Task: estimate the DFT (r2SCAN) result for a neutral native magnesium interstitial in trigonal La<sub>2</sub>MgIn<sub>9</sub> (space group P-3m1, #164) (36-atom supercell, referenced to the pure elements).
Answer: energy of formation 0.12 eV

Q: What does optB88-vdW give for rhombohedral Zr<sub>3</sub>CN (space group R3c, #161)?
A: The mean density of states in a window of roughly ±0.4 eV centred on E<sub>F</sub> is 0.630 states/eV per atom.